With HSE06, we obtain for Sn at the Bi position in tetragonal Bi1 In2 P1 (I4̄2d, no. 122) (sublattice concentration 1/8) (remark: doubtful) a net spin moment of the cell of 0.250 μB and a largest spin moment on one atom of 0.043 μB.
Calculations on Mo at the Al position (6-fold site) in orthorhombic Al2 Ca2 O5 (Ima2, no. 46) (sublattice concentration 1/8) with r2SCAN+D3(BJ)-ATM yield a net spin moment of the cell of 3 μB and a largest spin moment on one atom of 1.770 μB.
Calculations on Si at the As position (site 3 of 3) in monoclinic As3 S6 Sc1 (P2₁/m, no. 11) (sublattice concentration 1/12) with optB88-vdW yield a net spin moment of the cell of 0.979 μB and a largest spin moment on one atom of 0.256 μB.
Calculations on the neutral Li self-interstitial in orthorhombic ordered Cs₀.₆Li₀.₄Br (Imm2, no. 44) (supercell size: 30 atoms) with GGA-PBEsol (remark: doubtful) yield a net spin moment of the cell of 0.435 μB and a largest spin moment on one atom of 0.028 μB.
Calculations on Br at the O position (site 1 of 2) in Rh2O3(II)-type Al₂O₃ (sublattice concentration 1/24) with r²SCAN yield a net spin moment of the cell of 1 μB and a largest spin moment on one atom of 0.068 μB.
Calculations on a neutral Mg-site vacancy in tetragonal Al2 Mg1 Se4 (P4̄2m, no. 111) (supercell size: 28 atoms) with GGA-PBEsol yield a net spin moment of the cell of 2 μB and a largest spin moment on one atom of 0.270 μB.
Calculations on Cu substituting for Be in BaBePH (P3m1) (1 in 9) with r²SCAN (remark: doubtful: the moment doesn't fit the electron count, so bands are partly filled on this k-mesh) yield a net spin moment of the cell of 0.500 μB and a largest spin moment on one atom of 0.123 μB.
Calculations on Pt substituting for Nb in B-Nb2O5 (C2/c) (1 in 8) with r²SCAN yield a net spin moment of the cell of 1 μB and a largest spin moment on one atom of 0.567 μB.
Calculations on As substituting for O in MgLa2GeO6 (R-3) (1 in 18) with r2SCANh (remark: doubtful) yield a net spin moment of the cell of 0.500 μB and a largest spin moment on one atom of 0.223 μB.
With GGA-PBEsol, we obtain for Sb at the Ca position in davemaoite (CaSiO₃) (Pm3̄m, no. 221) (sublattice concentration 1/8) a net spin moment of the cell of 0.926 μB and a largest spin moment on one atom of 0.388 μB.
With TASK, we obtain for a neutral P vacancy (site 2 of 4) in GaAl5P6 (R3) (48-atom cell) a net spin moment of the cell of 1 μB and a largest spin moment on one atom of 0.174 μB.
With optB88-vdW, we obtain for a neutral Sc-site vacancy (site 1 of 4) in tetragonal ordered Sc₀.₆₂₅Al₀.₃₇₅N (P4mm, no. 99) (supercell size: 32 atoms) (remark: doubtful) a net spin moment of the cell of 0.924 μB and a largest spin moment on one atom of 0.108 μB.
Calculations on Sn substituting for In in In4PAsSb2 (I-42m) (1 in 16) with AM05 (remark: doubtful) yield a net spin moment of the cell of 0.213 μB and a largest spin moment on one atom of 0.029 μB.
With r²SCAN, we obtain for In substituting for Ge (site 1 of 3) in a sheet of Ge4SSe3 (1 in 16) (remark: doubtful) a net spin moment of the cell of 0.500 μB and a largest spin moment on one atom of 0.117 μB.
With SCAN+rVV10, we obtain for Se at the Nb position in palmierite-type Ba₃Nb₂O₈ (R3̄m, no. 166) (sublattice concentration 1/4) (remark: doubtful) a net spin moment of the cell of 1 μB.
Calculations on Rh at the Ru position in cubic Al1 Cu1 Ru1 (F4̄3m, no. 216) (sublattice concentration 1/8) with N12 (remark: doubtful: the moment doesn't fit the electron count, so bands are partly filled on this k-mesh) yield a net spin moment of the cell of 0.776 μB and a largest spin moment on one atom of 0.088 μB.
Calculations on Hf at the Bi position in rhombohedral Bi1 Li1 O3 (R3c, no. 161) (sublattice concentration 1/8) with r²SCAN yield a net spin moment of the cell of 0.999 μB and a largest spin moment on one atom of 0.136 μB.
With AM05, we obtain for Ag substituting for Si in B20 CoSi (P213) (1 in 16) (remark: doubtful) a net spin moment of the cell of 0.005 μB and a largest spin moment on one atom of 0.002 μB.
Calculations on a neutral K interstitial in KInW2O8 (P-3m1) (36-atom cell) with v2-sregTM (remark: doubtful: the moment doesn't fit the electron count, so bands are partly filled on this k-mesh) yield a net spin moment of the cell of 0.864 μB and a largest spin moment on one atom of 0.079 μB.
With r2SCAN+D3(BJ), we obtain for Mo substituting for Te (site 2 of 5) in Ga7Te10 (R32) (1 in 20) a net spin moment of the cell of 4 μB and a largest spin moment on one atom of 3.172 μB.
With r²SCAN, we obtain for a neutral Fe-on-Cu antisite in Sr3Cu2Fe2As4 (P-3m1) (33-atom cell) a net spin moment of the cell of 24.44 μB and a largest spin moment on one atom of 3.266 μB.
With GGA-PBEsol, we obtain for Al at the Co position (next to 6 Co, 3 Cu and 3 Ni) in rhombohedral Co4 Cu1 Ni1 (R3, no. 146) (sublattice concentration 1/16) (remark: doubtful) a net spin moment of the cell of 25.78 μB.
With PBEsol+D3(BJ), we obtain for Cd at the Li position in antifluorite Li₂O (x_Cd = 2.5%) a net spin moment of the cell of 1 μB and a largest spin moment on one atom of 0.130 μB.
With r2SCAN+D3(BJ)-ATM, we obtain for Be substituting for Pt in half-Heusler TiPtGe (F-43m) (1 in 8) a net spin moment of the cell of 1.99 μB and a largest spin moment on one atom of 0.320 μB.
Calculations on Se at the N position (3-fold site) in orthorhombic Ca1 N6 (Fddd, no. 70) (x_Se = 2.08%) with GGA-PBEsol yield a net spin moment of the cell of 1 μB and a largest spin moment on one atom of 0.158 μB.
Calculations on S at the C position (6-fold site) in rhombohedral Al6 C3 N2 (R3̄m, no. 166) (sublattice concentration 1/12) with GGA-PBEsol (remark: doubtful) yield a net spin moment of the cell of 0.444 μB and a largest spin moment on one atom of 0.015 μB.
With WC, we obtain for Re at the Ag position in chalcopyrite AgAlS₂ (I4̄2d, no. 122) (sublattice concentration 1/8) a net spin moment of the cell of 2 μB and a largest spin moment on one atom of 1.352 μB.
With r2SCAN+rVV10, we obtain for Si at the As position (site 1 of 3) in rhombohedral ordered GaP₀.₂As₀.₆Sb₀.₂ (R3m, no. 160) (sublattice concentration 1/12) (remark: doubtful: the moment doesn't fit the electron count, so bands are partly filled on this k-mesh) a net spin moment of the cell of 0.555 μB and a largest spin moment on one atom of 0.051 μB.
With rVV10, we obtain for N at the O position (2-fold site) in monoclinic Cu1 O3 S1 (C2/m, no. 12) (sublattice concentration 1/18) a net spin moment of the cell of 1 μB and a largest spin moment on one atom of 0.511 μB.
Calculations on a neutral H-site vacancy (site 2 of 2) in monoclinic H3 Li1 O2 (C2/m, no. 12) (supercell size: 48 atoms) with r2SCAN+D3(BJ) yield a net spin moment of the cell of 1 μB.
Calculations on Pb at the In position (site 1 of 2) in tetragonal In3 Ni1 Sc4 (P4/mmm, no. 123) (sublattice concentration 1/12) with r2SCAN+rVV10 (remark: doubtful) yield a net spin moment of the cell of 4.53 μB.
With TASK, we obtain for Cr substituting for Nb in Sr2AlNbO6 (Fm-3m) (1 in 4) a net spin moment of the cell of 1.001 μB and a largest spin moment on one atom of 1.438 μB.